Calculated properties

crystal  symmetry  theory  result
MnCdLi<sub>2</sub>F<sub>6</sub>  #146  r²SCAN+U  mean atoms-in-molecules (AIM) charge on Li 0.92 e; mean atoms-in-molecules (AIM) charge on Cd 1.50 e; mean atoms-in-molecules (AIM) charge on Mn 1.65 e; mean atoms-in-molecules (AIM) charge on F -0.83 e
Ti3Ru4Al  Pmmm  r2SCAN  mean atoms-in-molecules (AIM) charge on Ti 1.45 e; mean atoms-in-molecules (AIM) charge on Ru -1.56 e; mean atoms-in-molecules (AIM) charge on Al 1.89 e
MnMoGe  #139  r2SCAN  mean atoms-in-molecules (AIM) charge on Mo 0.41 e; mean atoms-in-molecules (AIM) charge on Mn 0.34 e; mean atoms-in-molecules (AIM) charge on Ge -0.74 e
Rh<sub>2</sub>ZrMg<sub>2</sub>  #65  r2SCAN  mean atoms-in-molecules (AIM) charge on Mg 1.24 e; mean atoms-in-molecules (AIM) charge on Zr 1.64 e; mean atoms-in-molecules (AIM) charge on Rh -2.06 e
Na<sub>2</sub>CsTe<sub>2</sub>  #11  r²SCAN+rVV10  mean atoms-in-molecules (AIM) charge on Cs 0.74 e; mean atoms-in-molecules (AIM) charge on Na 0.82 e; mean atoms-in-molecules (AIM) charge on Te -1.19 e
NiPt5  C2/m  r2SCAN  mean atoms-in-molecules (AIM) charge on Ni 0.59 e; mean atoms-in-molecules (AIM) charge on Pt -0.12 e
Re<sub>2</sub>Ce<sub>2</sub>Si<sub>2</sub>C  #12  r2SCAN  mean atoms-in-molecules (AIM) charge on Ce 1.51 e; mean atoms-in-molecules (AIM) charge on Re -0.37 e; mean atoms-in-molecules (AIM) charge on Si -0.44 e; mean atoms-in-molecules (AIM) charge on C -1.41 e
Cu<sub>3</sub>YSe<sub>3</sub>  #148  r2SCAN  mean atoms-in-molecules (AIM) charge on Y 1.88 e; mean atoms-in-molecules (AIM) charge on Cu 0.37 e; mean atoms-in-molecules (AIM) charge on Se -1.00 e
SnHgCu<sub>2</sub>Te<sub>2</sub>Se<sub>2</sub>  #5  r²SCAN+rVV10  mean atoms-in-molecules (AIM) charge on Cu 0.32 e; mean atoms-in-molecules (AIM) charge on Hg 0.26 e; mean atoms-in-molecules (AIM) charge on Sn 0.97 e; mean atoms-in-molecules (AIM) charge on Te -0.32 e; mean atoms-in-molecules (AIM) charge on Se -0.62 e
Ga<sub>3</sub>La<sub>3</sub>Ge<sub>2</sub>  #63  r2SCAN  mean atoms-in-molecules (AIM) charge on La 1.38 e; mean atoms-in-molecules (AIM) charge on Ga -0.61 e; mean atoms-in-molecules (AIM) charge on Ge -1.15 e
Rb2Ge3P3  C2/m  r²SCAN+rVV10  mean atoms-in-molecules (AIM) charge on Rb 0.77 e; mean atoms-in-molecules (AIM) charge on Ge 0.36 e; mean atoms-in-molecules (AIM) charge on P -0.88 e
FeAgNaF<sub>6</sub>  #102  r²SCAN+U  mean atoms-in-molecules (AIM) charge on Na 0.91 e; mean atoms-in-molecules (AIM) charge on Ag 1.30 e; mean atoms-in-molecules (AIM) charge on Fe 2.15 e; mean atoms-in-molecules (AIM) charge on F -0.73 e
BeCu<sub>2</sub>SiTe<sub>4</sub>  #121  r²SCAN+rVV10  mean atoms-in-molecules (AIM) charge on Cu 0.18 e; mean atoms-in-molecules (AIM) charge on Be 1.53 e; mean atoms-in-molecules (AIM) charge on Si 0.77 e; mean atoms-in-molecules (AIM) charge on Te -0.67 e
Tl2GaCrO6  C2/m  r2SCAN  mean atoms-in-molecules (AIM) charge on Tl 1.59 e; mean atoms-in-molecules (AIM) charge on Ga 2.01 e; mean atoms-in-molecules (AIM) charge on Cr 1.89 e; mean atoms-in-molecules (AIM) charge on O -1.18 e
MgGeP  P-3m1  r2SCAN  mean atoms-in-molecules (AIM) charge on Mg 1.62 e; mean atoms-in-molecules (AIM) charge on Ge 0.20 e; mean atoms-in-molecules (AIM) charge on P -1.82 e
NiRh3Zn4  P4/mmm  r2SCAN  mean atoms-in-molecules (AIM) charge on Ni -0.16 e; mean atoms-in-molecules (AIM) charge on Rh -0.49 e; mean atoms-in-molecules (AIM) charge on Zn 0.41 e
Cu<sub>6</sub>Ni<sub>6</sub>Sr  #71  r2SCAN  mean atoms-in-molecules (AIM) charge on Sr 1.32 e; mean atoms-in-molecules (AIM) charge on Ni -0.22 e; mean atoms-in-molecules (AIM) charge on Cu 0.00 e
Cu<sub>3</sub>RhLa<sub>2</sub>Sb<sub>4</sub>  #115  r2SCAN  mean atoms-in-molecules (AIM) charge on La 1.56 e; mean atoms-in-molecules (AIM) charge on Rh -0.86 e; mean atoms-in-molecules (AIM) charge on Cu -0.18 e; mean atoms-in-molecules (AIM) charge on Sb -0.43 e
Pd<sub>3</sub>Ba<sub>2</sub>Si<sub>5</sub>  #72  r2SCAN  mean atoms-in-molecules (AIM) charge on Ba 1.23 e; mean atoms-in-molecules (AIM) charge on Pd -0.81 e; mean atoms-in-molecules (AIM) charge on Si -0.01 e
RuMnTiSb  #216  r2SCAN  mean atoms-in-molecules (AIM) charge on Ti 1.35 e; mean atoms-in-molecules (AIM) charge on Mn -0.15 e; mean atoms-in-molecules (AIM) charge on Ru -1.10 e; mean atoms-in-molecules (AIM) charge on Sb -0.10 e
Bi<sub>2</sub>NbTi<sub>5</sub>  #139  r2SCAN  mean atoms-in-molecules (AIM) charge on Ti 0.64 e; mean atoms-in-molecules (AIM) charge on Nb -0.71 e; mean atoms-in-molecules (AIM) charge on Bi -1.24 e
Eu<sub>2</sub>I<sub>3</sub>Br  #156  r²SCAN+rVV10  mean atoms-in-molecules (AIM) charge on Eu 1.48 e; mean atoms-in-molecules (AIM) charge on I -0.73 e; mean atoms-in-molecules (AIM) charge on Br -0.78 e
Pt<sub>2</sub>PdLa<sub>4</sub>  #12  r2SCAN  mean atoms-in-molecules (AIM) charge on La 1.23 e; mean atoms-in-molecules (AIM) charge on Pd -1.31 e; mean atoms-in-molecules (AIM) charge on Pt -1.80 e
Am<sub>2</sub>CN<sub>2</sub>Cl<sub>2</sub>  #12  r2SCAN  mean atoms-in-molecules (AIM) charge on Am 1.58 e; mean atoms-in-molecules (AIM) charge on C 1.71 e; mean atoms-in-molecules (AIM) charge on N -1.63 e; mean atoms-in-molecules (AIM) charge on Cl -0.80 e